DFT results

gas-phase dissociative ionization e⁻ + InMeBr → InBr⁺ + CH3 + 2 e⁻; CCSD(T)//ωB97X-D3(BJ) (remark: not checked against measurements); 0 K thermochemical threshold energy: 9.82 eV